N on Se's site next to Re on W's site in 2H-WSe2 [P63/mmc] (2H polytype, at the measured lattice, charge 0, Cs symmetry) was studied in RPBE, where its interatomic distance d_N–W from the defect N, averaged over 2 adjacent W atoms equals 2.029 angstrom.